TaN(100) (cubic, clean, distorted), surface Ta atom (bonded to 5 N, and to C of the adsorbate; 0.6 Å below the adsorbate-free surface's top heavy atom) beside intact adsorbed CF3COOH, surface coverage 0.65 nm⁻²
functional: RPBE ΔSCF on r2SCAN+rVV10 geometries
remark: its lab check passed, but had no case like this; the thin slab distorts; the surface is metastable, as it has a lower form; the slab is probably too thin, so it may be 0.4 eV off; its calibration, in a metal, may not carry over
Ta 4f7/2 core-level binding energy relative to EF (calibrated against one experimental peak): 23.42 eV

clean (110) surface of tantalum, surface Ta atom (bonded to H and 10 Ta; level with the adsorbate-free surface's top heavy atom; one of 2 alike) beside reacted SiHMe3 (split into C3H9Si (on Ta) and H (on Ta)), surface coverage 0.81 nm⁻²
functional: r2SCAN ΔSCF on r2SCAN+rVV10 geometries
remark: its lab check passed, but had no case like this; other products may be lower
Ta 4f7/2 core-level binding energy relative to EF (calibrated against one experimental peak): 21.94 eV
Ta 4f7/2 chemical shift referenced to the substrate's own Ta 4f7/2 line: 0.38 eV
ΔBE_initial(Ta 4f7/2) vs. substrate peak: 0.47 eV
final-state term of ΔEB(Ta 4f7/2) relative to the substrate peak: -0.09 eV